DFT results

| Crystal | Space group | System | Method | Remark | Result |
|---|---|---|---|---|---|
| rhombohedral Mg2CuAg3 | R-3m | - | WC | - | V/N 17.7 Å³ per atom |
| Bi3SbSeTe5 | Cm | - | PBE+D3(BJ) | - | average spacing between neighboring layers 10.03 Å |
| (001) B20 FeSi surface | - | 13.3 Å film | LAK | doubtful | workfunction 4.58 eV |
| cubic AgPdAl2 | Fm-3m | - | GGA-PBE | - | V/N 15.4 Å³ per atom |
| Bi2ScFeO6 | R3 | - | SCAN | - | magnetization M 0.50 μB per atom |
| (010) orthorhombic ordered W0.4Mo0.6 surface | Fmmm | 4.4 Å film | PET-OMat-S (machine-learned potential) | - | specific surface energy 2.81 J m-2 |
| (100) orthorhombic SiWO4 surface | Cmmm | 9.5 Å film | r²SCAN | - | electronic DOS in a window of about ±0.2 eV centered on the Fermi energy 0.067 states/eV per atom |
| TiAsI | P3m1 | sheet, 2 layers | HSEsol | - | calculated electronic band gap 0.67 eV |
| tetragonal ordered Al0.5Ga0.5As | P4/mmm | - | r²SCAN+D3(BJ) | - | V/N 18.3 Å³ per atom |
| rhombohedral SnCSi6 | R3m | neutral Si-site vacancy (next to 3 Si and 1 Sn), 32-atom cell, from the pure elements | vdW-DF-cx | doubtful: it includes the strain energy of another functional's geometry | defect formation energy 1.28 eV |
| (110) tetragonal SiS2 surface | I-42d | 9.5 Å film | LDA | - | calculated electronic band gap 2.24 eV |
| (100) orthorhombic Sr2Pt2Cd surface | Immm | 4.5 Å film | LDA | - | workfunction 3.36 eV |
| WTe2 | - | Mo-on-W substitution in a sheet, 1 in 12 | HSE | - | calculated max. energy gap near EF 1.706 eV; calculated HOMO-LUMO energy gap ΔEHL 1.706 eV |
| rhombohedral ordered Mg0.5Hg0.5S | R3m | neutral S-site vacancy (next to 3 Hg and 1 Mg), 28-atom cell | GGA-PBE | - | average displacement of first-nearest-neighbor atoms away from the defect site -0.320 Å; maximum host-atom displacement Δr_max 0.634 Å |
| WTiS2Te2 | P-6m2 | neutral Te-on-Ti antisite, 24-atom cell, from the pure elements | PBE+D3(BJ) | - | defect formation energy 4.34 eV |
| GaAlNAs | R3m | neutral As vacancy, 28-atom cell | GGA-PBEsol | - | average displacement of first-nearest-neighbor atoms away from the defect site -0.211 Å; maximum host-atom displacement Δr_max 0.477 Å |